We ran HSE06-D3(BJ)//r2SCAN+rVV10 with a CCSD(T) cluster correction on the reaction O-Sn(NMe2)(OH)2* + H2O → O-Sn(OH)3* + HNMe2 (co-reactant's ligand exchange; following O-H* + Sn(NMe2)4 → O-Sn(NMe2)3* + HNMe2 and then O-Sn(NMe2)3* + H2O → O-Sn(NMe2)2(OH)* + HNMe2 and then O-Sn(NMe2)2(OH)* + H2O → O-Sn(NMe2)(OH)2* + HNMe2; the grafted Sn is bonded to one O of the surface) on hydroxylated α-cristobalite SiO2(101) (single silanols, 4.9 OH/nm²) (1.63 nm² cell) (remark: not checked against measurements) and found that its energy of adsorption of the unreacted species (exothermic taken as negative) is -0.63 eV, its reaction energy with reactants and products at infinite separation is -0.01 eV, its reaction energy from isolated reactants to adsorbed products (before desorption) is -1.30 eV and its energy cost of releasing the product molecule from the surface into the gas phase is 1.30 eV.